cubic AlMn [Pm-3m], -0.8% biaxial strain parallel to (110) / MACE-MPA-0 (machine-learned potential) / E_strain: 1.292 meV atom⁻¹ / mean in-plane normal stress in the tension-positive convention: -2.016 GPa
In3AlP2As2 [P3m1], -3% uniaxial strain along [1-100] / DFT-LDA / E_strain: 6.312 meV atom⁻¹ / σ_uniaxial (tensile > 0): -2.667 GPa
hexagonal ZnTe [P63mc], sheared by +1.8% between the [1-100] and [11-20] axes / vdW-DF3-opt1 / E_strain: 0.647 meV atom⁻¹ / shearing stress: 0.408 GPa
tetragonal ordered Cs1.5Rb0.5Te [P-4m2], -1.5% biaxial strain parallel to (001) / DFT (PBEsol) / E_strain: 1.528 meV atom⁻¹ / mean in-plane normal stress in the tension-positive convention: -0.298 GPa
BaSrSn2N4 [I-4], -1% uniaxial strain along [110] / PET-MAD-S 1.6 (machine-learned potential) / E_strain: 0.156 meV atom⁻¹ / σ_uniaxial (tensile > 0): -0.253 GPa
tetragonal ZnMg2N2 [I4/mmm], (100) plane strained biaxially by -3.6%, remaining dimensions unchanged / DFT (PBEsol) / E_strain: 38.30 meV atom⁻¹ / mean in-plane normal stress in the tension-positive convention: -14.88 GPa
monoclinic MgSbSe2I [C2/m], +0.8% [100] uniaxial strain / MACE-MPA-0 (machine-learned potential) / E_strain: 0.159 meV atom⁻¹ / σ_uniaxial (tensile > 0): 0.226 GPa
cubic RhRb3H6 [Fm-3m], -1.6% [110] uniaxial strain / r2SCAN meta-GGA / E_strain: 0.483 meV atom⁻¹ / σ_uniaxial (tensile > 0): -0.592 GPa
2H delafossite AlAgO2, -1% biaxial strain parallel to (0001) / r2SCAN meta-GGA / E_strain: 3.010 meV atom⁻¹ / mean in-plane normal stress in the tension-positive convention: -4.138 GPa
orthorhombic InGa2AsSb2 [Imm2], +4.5% [001] uniaxial strain / r2SCAN meta-GGA / E_strain: 11.06 meV atom⁻¹ / σ_uniaxial (tensile > 0): 2.853 GPa
tetragonal AlZn2MgCa [I-4m2], +1.5% biaxial strain parallel to (001) / DFT (PBEsol) (remark: doubtful) / E_strain: 2.184 meV atom⁻¹
rhombohedral HfSi5C6 [R3], (0001) plane strained biaxially by +3%, remaining dimensions unchanged / DFT (PBEsol) / E_strain: 31.83 meV atom⁻¹ / mean in-plane normal stress in the tension-positive convention: 14.38 GPa
ScSnIO6 [P312], +2.4% biaxial strain in the (0001) plane, other dimensions held / PET-OMat-S (machine-learned potential) / E_strain: 13.82 meV atom⁻¹ / mean in-plane normal stress in the tension-positive convention: 6.008 GPa
tetragonal ordered AlP0.75As0.25 [I-42m], +2.4% uniaxial deformation along [001], cell otherwise fixed / r2SCAN meta-GGA / E_strain: 4.951 meV atom⁻¹ / σ_uniaxial (tensile > 0): 3.134 GPa
CsAlS2 [C2/c], +2.4% uniaxial strain along [010], other dimensions held / MACE-MPA-0 (machine-learned potential) / E_strain: 1.136 meV atom⁻¹ / σ_uniaxial (tensile > 0): 0.463 GPa
monoclinic ordered Sn0.25Si0.75 [Cm], +1.5% biaxial strain parallel to (001) / DFT (PBEsol) / E_strain: 4.711 meV atom⁻¹ / mean in-plane normal stress in the tension-positive convention: 2.133 GPa
tetragonal SiS2 [I-42d], -1.6% biaxial strain parallel to (110) / DFT (PBEsol) / E_strain: 2.054 meV atom⁻¹ / mean in-plane normal stress in the tension-positive convention: -0.902 GPa
half-Heusler PtTiGe, -1% [111] uniaxial strain / DFT (PBEsol) / E_strain: 1.311 meV atom⁻¹ / σ_uniaxial (tensile > 0): -2.235 GPa
Heusler InCu2Sc [Fm-3m], -1% biaxial strain parallel to (001) / CHGNet 0.3.0 (machine-learned potential) / E_strain: 0.044 meV atom⁻¹ / mean in-plane normal stress in the tension-positive convention: -0.093 GPa
tetragonal CdAg2I4 [I-42m], (100) plane strained biaxially by +2.4%, remaining dimensions unchanged / r2SCAN meta-GGA / E_strain: 3.735 meV atom⁻¹ / mean in-plane normal stress in the tension-positive convention: 0.606 GPa
tetragonal IrBa2O4 [I4/mmm], sheared by +1.2% between the [100] and [001] axes / PET-OMat-S (machine-learned potential) / E_strain: 0.300 meV atom⁻¹ / shearing stress: 0.517 GPa
tetragonal Nb2HfN [P4/nmm], +2% biaxial strain parallel to (001) / OFR2 / E_strain: 10.26 meV atom⁻¹ / mean in-plane normal stress in the tension-positive convention: 5.597 GPa
tetragonal Mn3VNb2 [P4/mmm], +1% biaxial strain parallel to (110) / MACE-MPA-0 (machine-learned potential) / E_strain: 2.409 meV atom⁻¹ / mean in-plane normal stress in the tension-positive convention: 2.755 GPa
antifluorite Sr2Si, -1.6% biaxial strain parallel to (001) / CHGNet 0.3.0 (machine-learned potential) / E_strain: 3.249 meV atom⁻¹ / mean in-plane normal stress in the tension-positive convention: -0.852 GPa
orthorhombic MgK2H3F [Immm], +1% biaxial strain parallel to (001) / PET-MAD-S 1.6 (machine-learned potential) / E_strain: 0.689 meV atom⁻¹ / mean in-plane normal stress in the tension-positive convention: 0.701 GPa
chalcopyrite MgSiP2 [I-42d], -2% uniaxial strain along [110] / DFT (PBEsol) / E_strain: 1.898 meV atom⁻¹ / σ_uniaxial (tensile > 0): -1.481 GPa
tetragonal Y2SiMoO8 [I-4], +1.2% biaxial strain parallel to (001) / SevenNet-0+D3(BJ) (machine-learned potential) / E_strain: 2.905 meV atom⁻¹ / mean in-plane normal stress in the tension-positive convention: 3.241 GPa
trigonal Rh9Ta2Zr [P-3m1], -1% [11-20] uniaxial strain / PET-OMat-S (machine-learned potential) / E_strain: 1.749 meV atom⁻¹ / σ_uniaxial (tensile > 0): -3.820 GPa
monoclinic ordered SrBr0.75Cl1.25 [Pm], sheared by +1.8% between the [100] and [010] axes / DFT (PBEsol) / E_strain: 0.297 meV atom⁻¹ / shearing stress: 0.170 GPa
Ba2SeH2 [I4/mmm], -1% biaxial strain in the (100) plane / r2SCAN+D3(BJ) / E_strain: 1.303 meV atom⁻¹ / mean in-plane normal stress in the tension-positive convention: -0.883 GPa
triclinic ordered CaAs0.25P2.75 [P1], -1% biaxial strain parallel to (100) / DFT (PBEsol) / E_strain: 0.935 meV atom⁻¹ / mean in-plane normal stress in the tension-positive convention: -0.736 GPa
Cu2ZnSiS4 [Pmn21], +2.25% uniaxial strain along [001] / r2SCAN meta-GGA / E_strain: 4.170 meV atom⁻¹ / σ_uniaxial (tensile > 0): 3.313 GPa